| formula | symmetry | system | functional | remark | defect formation energy [eV] |
|---|---|---|---|---|---|
| ordered MgIn0.5Ga0.5 | P4/mmm | neutral missing gallium atom, 32-atom supercell, elemental reference states | revTPSS | doubtful: it includes the strain energy of another functional's geometry | 0.88 |